Calculated properties

r2SCAN with HSE06 band edges run on Mg2Ti3O8 (P63mc), N on O's site, site 2b at 1/3 2/3 0.79, in the growth that favours it most (remark: further charges may be stable) finished: ΔE_f(q = +3) with the Fermi energy at the VBM = -2.42 eV, ΔE_f(q = -1) with the Fermi energy at the VBM = 3.96 eV
RPA+ on r2SCAN's orbitals run on HfSiO4, Cu migration by the interstitial mechanism, zircon-type, charge +1 (remark: this method missed its lab check) finished: [0 0 1] migration barrier = 0.05 eV
r²SCAN run on V2Fe3Ge2 (R3m), (10-11) surface, ending in V over Fe, Ge, Fe, V and Fe finished: electron work function = 3.7 eV
r²SCAN run on barium uranium oxide BaUO4 (Pbcm, #57), (010) slab, terminated by half a plane of O over Ba, from the bulk band edges finished: EA = 2.6 eV
r²SCAN run on KTaP2O6(P2O7) (P212121), neutral P vacancy, site 4a at 0.08 0.39 0.57, P-rich finished: formation energy = 10.9 eV
HSE06 run on aluminum arsenide AlAs, vanadium at the Al position finished: FWHM at 300 K of the luminescence from hole capture by a centre of charge -1 = 0.26 eV
PBE0 run on cubic In2O3, Hf at the In position adjacent to Mg at the In position (Hf_In–Mg_In) finished: binding energy for Hf_In (q = +1) + Mg_In (q = 0) ⇌ (Hf_In–Mg_In) (q = +1) (positive means attraction) = 0.13 eV, binding energy for Hf_In (q = +1) + Mg_In (q = -1) ⇌ (Hf_In–Mg_In) (q = 0) (positive means attraction) = 0.48 eV
r²SCAN run on β-Ca(211) surface, terminated by Ca over Ca finished: electron work function = 2.8 eV [measured: Ca (Fm-3m): work function = 2.9 eV (approximate)]
r2SCAN with HSE06 band edges run on scheelite GeHfO4, interstitial H (H_i), under the most favorable growth conditions for the defect finished: ΔE_f(q = +1) with the Fermi energy at the VBM = -1.65 eV, ΔE_f(q = 0) with the Fermi energy at the VBM = 3.53 eV, ΔE_f(q = -1) with the Fermi energy at the VBM = 7.04 eV
r2SCAN with HSE06 band edges run on α-B3NdO6, N at the O position (N_O), frac. coords [0.11, 0.11, 0.71], Wyckoff symbol 8f (remark: 4f levels left out) finished: (0/-) defect level above the top of the valence band = 2.65 eV, (0/-) defect level below the bottom of the conduction band = 4.73 eV
HSE06 run on α-Al2O3 (R-3c), C on Al's site next to Si on Al's site (remark: C_Al–Si_Al(-3) has rearranged away from the named sites; the host may rearrange around C_Al–Si_Al(-3); C_Al–Si_Al(-4) can rearrange into a lower defect; C_Al–Si_Al(-4) has rearranged away from the named sites; the host may rearrange around C_Al–Si_Al(-4); C_Al–Si_Al(-4) may not be converged) finished: (3-/4-) defect level above the top of the valence band = 7.06 eV, (3-/4-) defect level below the bottom of the conduction band = 1.05 eV
r²SCAN run on rhodium fluoride RhF3 (R-3c, #167), electron trapped by its own lattice distortion finished: trapping energy = 0.02 eV, level position below the CBM = 0.29 eV, distortion energy E_dist = 0.27 eV, barrier height for site-to-site hopping = 0.02 eV